Calculated properties

HfZrO4 (Pc), S on O's site, polar orthorhombic phase, Hf and Zr in alternate (001) planes, charge -1, spin 1/2, on the O site with 1 Hf and 2 Zr at a mean 2.11 Å, about C1 symmetry, nucleus: Zr with 7 O at 2.09 to 2.22 Å, 3.19 Å from the atom with the most spin
functional: PBEsol on HSE06 geometries
remark: hardly checked against measurements for such a metal; much of the isotropic part may be the PAW potential's error; the isotropic part is numerically unsure by about 3 MHz; the orbital term is left out, and may be large; the isotropic part lacks core polarization
⁹¹Zr isotropic hyperfine coupling constant: 26.2 MHz

monoclinic ZrO<sub>2</sub> (P2<sub>1</sub>/c), Ge substitutional on Zr complexed with a Ge substitutional on Zr, charge -1, spin 1/2, about C1 symmetry, nucleus: Zr with 7 O at 2.05 to 2.27 Å, 3.64 Å from the atom with the most spin
functional: PBEsol on HSE06 geometries
remark: this charge is never the stable one; the isotropic part is numerically unsure by about 3 MHz; the isotropic part lacks core polarization
⁹¹Zr isotropic hyperfine coupling constant: -5.29 MHz